Computed values

When monoclinic magnesium tin lead arsenide Mg2SnPb3As4 (space group Pm) is calculated with GGA-PBEsol, the mean Sn–neighbor distance (3 nearest neighbors) is 2.751 Å and the mean Pb–neighbor distance (3 nearest neighbors) is 2.844 Å.
When CdSn2O2Br2 (space group C2/m) is calculated with r2SCAN+rVV10, the mean Sn–neighbor distance (3 nearest neighbors) is 2.220 Å.